Within r²SCAN, an O atom (bonded to 1 In, 1 Ga and 1 Zn; 2.96 Å from the defect) at interstitial H (charge -1; as a hydroxyl; nearest metals Zn at 2.5 Å, Ga at 2.5 Å, Zn at 2.5 Å, In at 2.6 Å and In at 2.8 Å) in a-In–Ga–Zn–O with cation ratio In:Ga:Zn = 3:1:1 (remark: not checked against measurements; a learned potential made the glass; it may ionize in a larger cell; metals trap two of the electrons, and in HSE06 such forms are almost never as stable as charge +1; includes a lasting rearrangement of the glass; without the cell's charged background, about 0.2 eV higher per unit of positive charge; with the core hole its sign may differ) is found to have an O 1s BE shift (initial state only) vs. mean O BE of the defect-free film of 0.24 eV and an initial-state O 1s core-level binding energy shift relative to the same atom in the defect-free structure of 0.14 eV. Within r²SCAN, an O atom (bonded to 2 In and 1 Ga; 3.46 Å from the defect) at interstitial H (charge -1; as a hydroxyl; nearest metals Ga at 2.4 Å, In at 2.6 Å, Ga at 2.9 Å, Ga at 3.0 Å and Ga at 3.1 Å) in a-InGaO (In:Ga = 1:1) (remark: not checked against measurements; a learned potential made the glass; metals trap two of the electrons, and in HSE06 such forms are almost never as stable as charge +1; includes a lasting rearrangement of the glass; without the cell's charged background, about 0.2 eV higher per unit of positive charge; with the core hole its sign may differ) is found to have an O 1s BE shift (initial state only) vs. mean O BE of the defect-free film of -0.12 eV and an initial-state O 1s core-level binding energy shift relative to the same atom in the defect-free structure of -0.25 eV. An O atom (bonded to 4 Ga; 3.80 Å from the defect) at interstitial H (charge -1; as a hydroxyl; nearest metals Ga at 2.5 Å, Ga at 2.6 Å, Ga at 2.6 Å, Ga at 2.7 Å and Ga at 3.0 Å) in amorphous Ga2O3 was studied in r²SCAN (remark: not checked against measurements; a learned potential made the glass; metals trap two of the electrons, and in HSE06 such forms are almost never as stable as charge +1; without the cell's charged background, about 0.2 eV higher per unit of positive charge; with the core hole its sign may differ), where its O 1s BE shift (initial state only) vs. mean O BE of the defect-free film equals 0.24 eV and its initial-state O 1s core-level binding energy shift relative to the same atom in the defect-free structure equals -0.15 eV. Within r²SCAN, an O atom (bonded to 3 In and 1 Ga; 3.41 Å from the defect) at an O vacancy holding one H (charge -1; as H on metal; the missing O was bonded to 2 In and 1 Ga; nearest metals In at 1.6 Å, In at 2.0 Å, In at 2.9 Å, In at 3.5 Å and Ga at 3.5 Å) in low-density a-InGaZnO$_{4}$ model with ρ = 5.24 g·cm⁻³ (remark: not checked against measurements; a learned potential made the glass; metals trap two of the electrons, and in HSE06 such forms are almost never as stable as charge +1; without the cell's charged background, about 0.2 eV higher per unit of positive charge; with the core hole its sign may differ) is found to have an O 1s BE shift (initial state only) vs. mean O BE of the defect-free film of 0.49 eV and an initial-state O 1s core-level binding energy shift relative to the same atom in the defect-free structure of 0.08 eV. Within r²SCAN, an O atom (bonded to 3 In and 1 Zn; 2.75 Å from the defect) at an O vacancy holding two H (charge +2; as one H on metal and a hydroxyl; the missing O was bonded to 3 In and 1 Zn; nearest metals In at 1.9 Å, In at 2.3 Å, Zn at 2.6 Å, In at 2.8 Å and In at 3.4 Å) in amorphous In-Ga-Zn oxide (In:Ga:Zn = 10:1:1) (remark: not checked against measurements; a learned potential made the glass; without the cell's charged background, about 0.2 eV higher per unit of positive charge; with the core hole its sign may differ) is found to have an O 1s BE shift (initial state only) vs. mean O BE of the defect-free film of -0.09 eV and an initial-state O 1s core-level binding energy shift relative to the same atom in the defect-free structure of 0.12 eV. Within r²SCAN, an O atom (bonded to 4 Zn; 3.20 Å from the defect) at an O vacancy (charge 0; the missing O was bonded to 1 Ga and 2 Zn; nearest metals Ga at 1.5 Å, Zn at 1.7 Å, Zn at 1.7 Å, Zn at 3.4 Å and Zn at 3.4 Å) in a-In–Ga–Zn–O with cation ratio In:Ga:Zn = 1:1:4 (remark: not checked against measurements; a learned potential made the glass; with the core hole its sign may differ) is found to have an O 1s BE shift (initial state only) vs. mean O BE of the defect-free film of 0.27 eV and an initial-state O 1s core-level binding energy shift relative to the same atom in the defect-free structure of -0.14 eV. An O atom (bonded to 1 Ga and 3 Zn; 2.92 Å from the defect) at interstitial H (charge +1; as a hydroxyl; nearest metals Zn at 2.6 Å, Zn at 2.6 Å, In at 2.6 Å, Zn at 2.8 Å and Zn at 2.8 Å) in a-In–Ga–Zn–O with cation ratio In:Ga:Zn = 5:1:6 was studied in r²SCAN (remark: not checked against measurements; a learned potential made the glass; includes a lasting rearrangement of the glass; without the cell's charged background, about 0.2 eV higher per unit of positive charge; with the core hole its sign may differ), where its O 1s BE shift (initial state only) vs. mean O BE of the defect-free film equals 1.11 eV and its initial-state O 1s core-level binding energy shift relative to the same atom in the defect-free structure equals 0.04 eV. An O atom (bonded to 1 Ga and 2 Zn; 3.32 Å from the defect) at an O vacancy holding one H (charge -1; as H on metal; the missing O was bonded to 4 Zn; nearest metals Zn at 1.6 Å, Zn at 1.8 Å, Zn at 1.9 Å, Zn at 2.1 Å and Zn at 2.9 Å) in a-GaZnO (Ga:Zn = 1:2) was studied in r²SCAN (remark: not checked against measurements; a learned potential made the glass; it may ionize in a larger cell; metals trap two of the electrons, and in HSE06 such forms are almost never as stable as charge +1; without the cell's charged background, about 0.2 eV higher per unit of positive charge; with the core hole its sign may differ), where its O 1s BE shift (initial state only) vs. mean O BE of the defect-free film equals -0.43 eV and its initial-state O 1s core-level binding energy shift relative to the same atom in the defect-free structure equals -0.05 eV. Within r²SCAN, an O atom (bonded to 2 Ga and 1 Zn; 2.60 Å from the defect) at interstitial H (charge -1; as H on metal; nearest metals Zn at 1.8 Å, In at 1.9 Å, Zn at 2.9 Å, Ga at 3.0 Å and Zn at 3.2 Å) in a-In–Ga–Zn–O with cation ratio In:Ga:Zn = 1:1:2 (remark: not checked against measurements; a learned potential made the glass; usually not the lowest form at this charge; without the cell's charged background, about 0.2 eV higher per unit of positive charge; with the core hole its sign may differ) is found to have an O 1s BE shift (initial state only) vs. mean O BE of the defect-free film of -0.11 eV and an initial-state O 1s core-level binding energy shift relative to the same atom in the defect-free structure of -0.23 eV. Within r²SCAN, an O atom (bonded to 3 In and 1 Zn; 2.96 Å from the defect) at an O vacancy holding two H (charge +2; as one H on metal and a hydroxyl; the missing O was bonded to 3 In and 1 Zn; nearest metals Zn at 1.9 Å, In at 2.2 Å, In at 2.2 Å, In at 2.7 Å and Zn at 3.3 Å) in amorphous In-Zn oxide (In:Zn = 1:1) (remark: not checked against measurements; a learned potential made the glass; the structure isn't a minimum in HSE06; without the cell's charged background, about 0.2 eV higher per unit of positive charge; with the core hole its sign may differ) is found to have an O 1s BE shift (initial state only) vs. mean O BE of the defect-free film of 0.27 eV and an initial-state O 1s core-level binding energy shift relative to the same atom in the defect-free structure of 0.28 eV. Within r²SCAN, an O atom (bonded to 2 Ga and 1 Zn; 2.78 Å from the defect) at an O vacancy (charge +2; the missing O was bonded to 3 Ga; nearest metals Ga at 2.0 Å, Ga at 2.2 Å, Ga at 2.4 Å, Zn at 3.1 Å and Ga at 3.1 Å) in a-GaZnO (Ga:Zn = 2:1) (remark: not checked against measurements; a learned potential made the glass; without the cell's charged background, about 0.2 eV higher per unit of positive charge; with the core hole its sign may differ) is found to have an O 1s BE shift (initial state only) vs. mean O BE of the defect-free film of 0.02 eV and an initial-state O 1s core-level binding energy shift relative to the same atom in the defect-free structure of 0.10 eV. Within r²SCAN, an O atom (bonded to 3 In; to 3 In and 1 Zn without the defect; 2.79 Å from the defect) at interstitial H (charge -1; as H on metal; nearest metals Zn at 1.6 Å, In at 1.8 Å, In at 3.0 Å, Ga at 3.2 Å and In at 3.2 Å) in amorphous In-Ga-Zn oxide (In:Ga:Zn = 4:1:1) (remark: not checked against measurements; a learned potential made the glass; usually not the lowest form at this charge; without the cell's charged background, about 0.2 eV higher per unit of positive charge; with the core hole its sign may differ) is found to have an O 1s BE shift (initial state only) vs. mean O BE of the defect-free film of -0.10 eV and an initial-state O 1s core-level binding energy shift relative to the same atom in the defect-free structure of -0.27 eV. An O atom (bonded to 3 In and 1 Zn; 2.73 Å from the defect) at an O vacancy holding one H (charge +1; as H on metal; the missing O was bonded to 4 In; nearest metals In at 2.0 Å, In at 2.3 Å, In at 2.5 Å, In at 2.7 Å and In at 3.6 Å) in a-In–Ga–Zn–O with cation ratio In:Ga:Zn = 2:1:1 was studied in r²SCAN (remark: not checked against measurements; a learned potential made the glass; without the cell's charged background, about 0.2 eV higher per unit of positive charge; with the core hole its sign may differ), where its O 1s BE shift (initial state only) vs. mean O BE of the defect-free film equals 0.64 eV and its initial-state O 1s core-level binding energy shift relative to the same atom in the defect-free structure equals 0.38 eV. An O atom (bonded to 1 In, 1 Ga and 1 Zn; 3.79 Å from the defect) at interstitial H (charge -1; as H on metal; nearest metals Ga at 1.6 Å, Ga at 2.0 Å, Zn at 2.6 Å, Zn at 3.1 Å and In at 3.3 Å) in a-In–Ga–Zn–O with cation ratio In:Ga:Zn = 2:1:3 was studied in r²SCAN (remark: not checked against measurements; a learned potential made the glass; usually not the lowest form at this charge; without the cell's charged background, about 0.2 eV higher per unit of positive charge; with the core hole its sign may differ), where its O 1s BE shift (initial state only) vs. mean O BE of the defect-free film equals -0.83 eV and its initial-state O 1s core-level binding energy shift relative to the same atom in the defect-free structure equals -0.15 eV. An O atom (bonded to 1 In and 2 Ga; to 2 In and 1 Ga without the defect; 3.26 Å from the defect) at an O vacancy holding one H (charge +1; as H on metal; the missing O was bonded to 2 In and 1 Ga; nearest metals Ga at 1.6 Å, In at 2.1 Å, In at 2.9 Å, In at 3.1 Å and Ga at 3.2 Å) in a-In–Ga–Zn–O with cation ratio In:Ga:Zn = 4:2:3 was studied in r²SCAN (remark: not checked against measurements; a learned potential made the glass; without the cell's charged background, about 0.2 eV higher per unit of positive charge; with the core hole its sign may differ), where its O 1s BE shift (initial state only) vs. mean O BE of the defect-free film equals 0.17 eV and its initial-state O 1s core-level binding energy shift relative to the same atom in the defect-free structure equals -0.13 eV. An O atom (bonded to 1 In, 1 Ga and 1 Zn; 2.84 Å from the defect) at an O vacancy (charge 0; the missing O was bonded to 1 In and 2 Ga; nearest metals Ga at 1.4 Å, Ga at 1.7 Å, In at 2.3 Å, Ga at 3.5 Å and Zn at 3.6 Å) in a-In–Ga–Zn–O with cation ratio In:Ga:Zn = 2:3:1 was studied in r²SCAN (remark: not checked against measurements; a learned potential made the glass; with the core hole its sign may differ), where its O 1s BE shift (initial state only) vs. mean O BE of the defect-free film equals -0.49 eV and its initial-state O 1s core-level binding energy shift relative to the same atom in the defect-free structure equals -0.11 eV. An O atom (neighbours Ga at 1.81 Å (which has 4 O), Ga at 1.85 Å (4 O), Zn at 1.99 Å (4 O)) in amorphous Ga-Zn oxide (Ga:Zn = 5:1) (defect-free, quenched sample 2) was studied in r²SCAN (remark: not checked against measurements; a learned potential made the glass), where its O 1s BE shift (initial state only) vs. mean O BE of the defect-free film equals 0.17 eV. An O atom (bonded to 3 In and 1 Zn; 3.50 Å from the defect) at interstitial H (charge -1; as H on metal; nearest metals In at 1.8 Å, Zn at 1.8 Å, In at 2.8 Å, Zn at 2.8 Å and Zn at 3.0 Å) in a-In–Ga–Zn–O with cation ratio In:Ga:Zn = 3:1:2 was studied in r²SCAN (remark: not checked against measurements; a learned potential made the glass; usually not the lowest form at this charge; includes a lasting rearrangement of the glass; without the cell's charged background, about 0.2 eV higher per unit of positive charge; with the core hole its sign may differ), where its O 1s BE shift (initial state only) vs. mean O BE of the defect-free film equals 0.47 eV and its initial-state O 1s core-level binding energy shift relative to the same atom in the defect-free structure equals -0.01 eV. Within r²SCAN, an O atom (bonded to 1 In and 2 Ga; 2.68 Å from the defect) at interstitial H (charge -1; as a hydroxyl; nearest metals Zn at 2.4 Å, In at 2.7 Å, In at 2.8 Å, Ga at 2.9 Å and In at 3.1 Å) in a-In–Ga–Zn–O with cation ratio In:Ga:Zn = 2:2:1 (remark: not checked against measurements; a learned potential made the glass; metals trap two of the electrons, and in HSE06 such forms are almost never as stable as charge +1; without the cell's charged background, about 0.2 eV higher per unit of positive charge; with the core hole its sign may differ) is found to have an O 1s BE shift (initial state only) vs. mean O BE of the defect-free film of -0.28 eV and an initial-state O 1s core-level binding energy shift relative to the same atom in the defect-free structure of -0.10 eV. An O atom (bonded to 2 In and 1 Ga; 3.35 Å from the defect) at an O vacancy holding two H (charge 0; as two H on metals; the missing O was bonded to 1 In and 2 Ga; nearest metals Ga at 1.9 Å, In at 2.4 Å, In at 3.1 Å, Ga at 3.3 Å and Ga at 3.4 Å) in amorphous In-Ga oxide (In:Ga = 1:2) was studied in r²SCAN (remark: not checked against measurements; a learned potential made the glass; includes a lasting rearrangement of the glass; with the core hole its sign may differ), where its O 1s BE shift (initial state only) vs. mean O BE of the defect-free film equals -0.55 eV and its initial-state O 1s core-level binding energy shift relative to the same atom in the defect-free structure equals -0.11 eV. Within r²SCAN, an O atom (bonded to 1 In and 2 Ga; 2.66 Å from the defect) at an O vacancy (charge 0; the missing O was bonded to 4 Ga; nearest metals Ga at 1.3 Å, Ga at 1.6 Å, Ga at 2.3 Å, Ga at 2.3 Å and Ga at 3.4 Å) in a-InGaO (In:Ga = 1:5) (remark: not checked against measurements; a learned potential made the glass; with the core hole its sign may differ) is found to have an O 1s BE shift (initial state only) vs. mean O BE of the defect-free film of 0.08 eV and an initial-state O 1s core-level binding energy shift relative to the same atom in the defect-free structure of 0.07 eV. An O atom (neighbours Ga at 1.84 Å (which has 4 O), Zn at 2.11 Å (4 O), Zn at 2.17 Å (4 O), In at 2.19 Å (5 O)) in a-In–Ga–Zn–O with cation ratio In:Ga:Zn = 1:3:6 (pristine structure from quench run 1) was studied in r²SCAN (remark: not checked against measurements; a learned potential made the glass), where its O 1s BE shift (initial state only) vs. mean O BE of the defect-free film equals 0.00 eV. An O atom (bonded to 1 In and 2 Ga; to 2 In and 1 Ga without the defect; 2.04 Å from the defect) at an O vacancy (charge +2; the missing O was bonded to 1 In and 2 Ga; nearest metals Ga at 2.3 Å, Ga at 2.4 Å, In at 2.4 Å, Ga at 3.1 Å and Ga at 3.1 Å) in a-InGaO (In:Ga = 2:1) was studied in r²SCAN (remark: not checked against measurements; a learned potential made the glass; the structure isn't a minimum in HSE06; includes a lasting rearrangement of the glass; without the cell's charged background, about 0.2 eV higher per unit of positive charge; with the core hole its sign may differ), where its O 1s BE shift (initial state only) vs. mean O BE of the defect-free film equals 0.61 eV and its initial-state O 1s core-level binding energy shift relative to the same atom in the defect-free structure equals 0.78 eV. Within r²SCAN, an O atom (bonded to 4 In; 3.19 Å from the defect) at an O vacancy holding one H (charge +1; as H on metal; the missing O was bonded to 3 In; nearest metals In at 2.0 Å, In at 2.1 Å, In at 2.2 Å, In at 3.7 Å and In at 3.7 Å) in a-InGaO (In:Ga = 3:1) (remark: not checked against measurements; a learned potential made the glass; without the cell's charged background, about 0.2 eV higher per unit of positive charge; with the core hole its sign may differ) is found to have an O 1s BE shift (initial state only) vs. mean O BE of the defect-free film of 0.24 eV and an initial-state O 1s core-level binding energy shift relative to the same atom in the defect-free structure of 0.11 eV. An O atom (bonded to 2 Ga and 1 Zn; 3.27 Å from the defect) at an O vacancy (charge 0; the missing O was bonded to 2 Ga and 2 Zn; nearest metals Zn at 1.7 Å, Ga at 1.8 Å, Ga at 1.8 Å, Zn at 2.6 Å and Zn at 3.1 Å) in a-GaZnO (Ga:Zn = 1:1) was studied in r²SCAN (remark: not checked against measurements; a learned potential made the glass; with the core hole its sign may differ), where its O 1s BE shift (initial state only) vs. mean O BE of the defect-free film equals -0.03 eV and its initial-state O 1s core-level binding energy shift relative to the same atom in the defect-free structure equals -0.11 eV. An O atom (bonded to 2 In and 2 Zn; 3.21 Å from the defect) at an O vacancy holding two H (charge 0; as two H on metals; the missing O was bonded to 3 In and 1 Zn; nearest metals In at 1.9 Å, In at 2.5 Å, In at 2.5 Å, Zn at 2.6 Å and In at 3.6 Å) in a-In–Ga–Zn–O with cation ratio In:Ga:Zn = 5:1:3 was studied in r²SCAN (remark: not checked against measurements; a learned potential made the glass; with the core hole its sign may differ), where its O 1s BE shift (initial state only) vs. mean O BE of the defect-free film equals 0.31 eV and its initial-state O 1s core-level binding energy shift relative to the same atom in the defect-free structure equals -0.01 eV. Within r²SCAN, an O atom (bonded to 3 Ga; 2.90 Å from the defect) at an O vacancy holding one H (charge +1; as H on metal; the missing O was bonded to 3 Ga; nearest metals Ga at 1.8 Å, Ga at 2.0 Å, Ga at 2.1 Å, Ga at 2.8 Å and Ga at 3.4 Å) in a-In–Ga–Zn–O with cation ratio In:Ga:Zn = 1:4:1 (remark: not checked against measurements; a learned potential made the glass; without the cell's charged background, about 0.2 eV higher per unit of positive charge; with the core hole its sign may differ) is found to have an O 1s BE shift (initial state only) vs. mean O BE of the defect-free film of 0.27 eV and an initial-state O 1s core-level binding energy shift relative to the same atom in the defect-free structure of 0.22 eV.